Ti₂TaCu₆ in P6/mmm, No. 191; DFT (LDA); D(E) averaged from about 0.2 eV below to about 0.2 eV above EF: 0.512 states/eV per atom
In₃B₂As₅ in Imm2, No. 44; hybrid DFT (HSE06); mass per unit volume: 5.727 g cm⁻³; ⟨dNN⟩: 2.266 angstrom; a-axis length: 3.850 angstrom; b lattice parameter: 19.36 angstrom; c lattice constant: 5.763 angstrom; ⟨dNN⟩ (In site, 4-fold coordination): 2.606 angstrom